Calculated properties

SrCaMo2O8 in I-4, #82
functional: PBEsol
static dielectric constant: 11.2